Calculations on interstitial hydrogen in amorphous indium titanium oxide (In:Ti = 5:1) (simulation cell of 155 atoms, sample ID 5) with HSE06 (relaxed in HSE06) (remark: a learned potential made the glass; not checked against measurements; the RPA puts such levels lower in energy) yield a depth of the (+1/-1) level below the conduction band edge with each charge state at its most stable site and only the hydride counted at -1 of -0.88 eV and a trap depth below E_C of the (+1/-1) level, with the energetically preferred site taken for each charge of -0.53 eV.

Calculations on F on O's site in amorphous Ga-Zn oxide (Ga:Zn = 2:1) (mean over 7 sites with 2 Ga + 1 Zn around the replaced O) with HSE06 (remark: a learned potential made the glass; not checked against measurements) yield a charge-state transition level (−/+) under the CBM of -0.33 eV.

With HSE06 (relaxed in HSE06), we obtain for the Cl_O defect in a-Ga-Zn-O (Ga/Zn = 5/1) (at an O site with original Ga–O bond lengths of 1.85, 1.85 and 1.89 Å) (remark: a learned potential made the glass; not checked against measurements; one site in one model; the ion has left its site, so it's more like an interstitial near a neutral vacancy; a lower form of another sort isn't counted) a charge-state transition level (−/+) under the CBM of 0.36 eV.

With DD-PBE0, we obtain for the Cl_O defect in a-Ga-Zn-O (Ga/Zn = 1/5) (at an O site with original bond lengths of 1.80 and 1.82 Å (Ga–O) and 1.96 Å (Zn–O)) (remark: a learned potential made the glass; not checked against measurements; one site in one model; one of its charges may have a lower form; the ion has left its site, so it's more like an interstitial near a neutral vacancy; includes a lasting rearrangement of the glass) a charge-state transition level (−/+) under the CBM of -0.03 eV.

With r²SCAN, we obtain for amorphous In₂O₃ with one O atom replaced by F (4-fold O site, pre-defect In–O distances 2.10/2.18/2.21/2.22 Å) (remark: a learned potential made the glass; not checked against measurements; one site in one model; one of its charges may have a lower form; in a larger cell the conduction band may take its electrons; includes a lasting rearrangement of the glass) a charge-state transition level (−/+) under the CBM of -1.22 eV.

Calculations on O at an interstitial site in a-InGaZnO₄ (at a site where it rests at charge 0 as a peroxide ion, with O bonded to Ga at 1.87 Å, Zn at 2.24 Å, and O bonded to Zn at 2.02 Å, Zn at 2.17 Å, In at 2.31 Å) with HSE06 (remark: a learned potential made the glass; not checked against measurements, and a related check on crystals missed; a single hole may be bound too weakly; one site in one model; includes a lasting rearrangement of the glass) yield a charge-state transition level (−/0) under the CBM of 0.67 eV and a charge-state transition level (−/0) referenced to the VBM of 1.98 eV.

With HSE06, we obtain for the Cl_O defect in a-Ga-Zn-O (Ga/Zn = 1/1) (at an O site with original bond lengths of 1.85 and 1.89 Å (Ga–O) and 1.97 Å (Zn–O)) (remark: a learned potential made the glass; not checked against measurements; one site in one model; one of its charges may have a lower form; includes a lasting rearrangement of the glass) a charge-state transition level (−/+) under the CBM of -0.29 eV.

With r²SCAN, we obtain for F on O's site in amorphous Ga-Zn oxide (Ga:Zn = 1:2) (at an O site originally bonded to Zn at 1.95 Å, Zn at 1.97 Å, Zn at 2.00 Å, Zn at 2.02 Å) (remark: a learned potential made the glass; not checked against measurements; one site in one model; one of its charges may have a lower form; includes a lasting rearrangement of the glass; in a larger cell the conduction band may take its electrons) a charge-state transition level (−/+) under the CBM of -1.17 eV.

Calculations on amorphous indium gallium zinc oxide (In:Ga:Zn = 1:2:1 in atomic ratio) with interstitial oxygen (at a site where it rests at charge 0 as a peroxide ion, with O bonded to In at 2.11 Å, Zn at 2.11 Å, and O bonded to Ga at 1.85 Å, In at 2.32 Å) with DD-PBE0 (remark: a learned potential made the glass; not checked against measurements, and a related check on crystals missed; a single hole may be bound too weakly; one site in one model) yield a charge-state transition level (−/0) under the CBM of 1.67 eV.